DFT results

## SiO2 on (001)-oriented Si, Si atom (bonded to 3 O at 1.62 to 1.63 Å and 1 Si at 2.40 Å; 1.3 Å from the defect's centre; 2.4 Å into the amorphous SiO2 from the interface) at an O vacancy (charge 0; 1.4 Å into the amorphous SiO2 from the interface) in a stack
HSE06 hybrid DFT results
remark: one small model of the interface
IAO partial charge on Si in the ground state: 1.43 e